compound  space group  theory  result  lab value
fluorite-type Al2Cu  -  r2SCAN+SOC  density of states within about 0.2 eV of the Fermi energy 0.263 states/eV per atom; Fermi velocity averaged over the Fermi surface 11.94 10⁵ m/s  -
L12 MnPt3  Pm-3m  DFT-PBE  density of states within about 0.2 eV of the Fermi energy 0.785 states/eV per atom; Fermi velocity averaged over the Fermi surface 4.183 10⁵ m/s; DOS spin polarization near EF 30.64 %; highest spin magnetic moment among all atomic sites 3.573 μB  ordered moment = 3.6 μB (for Mn)